Simulation summary

* NbAuAl2 (space group #123), +2% biaxial strain in the (100) plane: HSE06 calculated energy band gap 0.00 eV
* AuAlS2 (space group #49): LDA (remark: doubtful: it includes the strain energy of another functional's geometry) relative total energy (R-3m phase taken as zero) 82.22 meV atom⁻¹
* BaBi2O4 (space group #12), +2.4% biaxial strain in the (100) plane: rVV10 (remark: without LO-TO splitting) highest Γ-point phonon frequency 620 cm⁻¹
* EuMg2Au (space group Cmcm): r2SCAN polycrystalline P-wave velocity 3.380 km s⁻¹, aggregate shear-wave velocity VS 1.882 km s⁻¹, θD from the mean sound velocity 214.3 K
* Mg3ZnSe4 (space group #121): r²SCAN+rVV10+SOC mean atomic volume 25.1 Å3/atom
* GeSi2 (space group #164), -0.5% biaxial strain in the (0001) plane: AK13 calculated direct band gap 1.981 eV
* MoGa (space group #63): MACE-MPA-0 (machine-learned potential) mean atomic volume 15.2 Å3/atom
* BaIrAs2 (space group #166): PBEsol bulk modulus 88 GPa
* Au7Cu (space group #225): LDA (VWN) calculated energy band gap 0.00 eV
* ZrRhCoAl (space group #216): PBEsol (remark: not the ground state) net magnetic moment μ 0.21 μB per atom
* LaPdP (space group F-43m): SCAN+rVV10 calculated energy band gap 0.83 eV
* CuAu-type copper indium sulfide: HSE06 calculated energy band gap 1.20 eV; vs experiment: CuInS2 (chalcopyrite, I-42d): band gap = 1.53 eV (300 K)
* SrCaNBr (space group #166): LDA lowest zone-centre optic mode frequency (negative when imaginary) 55.95 cm⁻¹
* B2AsSb (space group R3m), +1.5% uniaxial strain along [1-100]: PBEsol lowest zone-centre optic mode frequency (negative when imaginary) 109.1 cm⁻¹, average κL at 300 K 265.1 W/m·K, phonon thermal conductivity perpendicular to the c-axis at 300 K 306.4 W/m·K, c-axis lattice thermal conductivity at 300 K 182.6 W/m·K, directionally averaged lattice thermal conductivity at 300 K without isotope scattering 332.1 W/m·K
* CrMn2Ru (space group #225): r²SCAN+rVV10 (remark: doubtful) N(E) within ~0.2 eV of EF 0.933 states/eV per atom, mean Fermi velocity ⟨vF⟩ 2.404 10⁵ m/s, spin polarization ratio near the Fermi energy 62.48 %, maximum atom-resolved spin moment 3.663 Bohr magnetons
* PdNiGe (space group P4/nmm), +0.5% uniaxial strain along [110]: r2SCAN lowest zone-centre optic mode frequency (negative when imaginary) 97.99 cm⁻¹